{"compound": "(001) face of silicon (2×1 structure, rest of the surface covered with H)", "system": "band of the rock of SiH3 bonded to Ge (2 modes per cell) at the reacting site after the step SiH3CH3(g) → SiH3* + CH3* (at neighbouring atoms of two dimers in one row (bare Ge and bare Ge)), 2.4 nm² cell", "method": "r2SCAN+rVV10", "remark": "the product may have lower forms", "harmonic wavenumber of the lowest mode in the band [cm^-1]": 507, "ν̃_harm of the band's highest-wavenumber component [cm^-1]": 512}
{"compound": "α-cristobalite SiO2(101) surface with 4.9 single silanol groups per nm²", "system": "band of the bend of CH bonded to two C and Hf (mixed with the rock of CH3 bonded to N; the 3rd highest in wavenumber of 6 such; 2 modes per cell) at the reacting site after the step O-H* + HfCp(NMe2)3 → O-Hf(C5H5)(NMe2)2* + HNMe2, 1.6 nm² cell", "method": "r2SCAN+rVV10", "remark": "such values missed their lab check in r2SCAN+rVV10; the product may have lower forms", "harmonic wavenumber of the lowest mode in the band [cm^-1]": 1084, "ν̃_harm of the band's highest-wavenumber component [cm^-1]": 1098}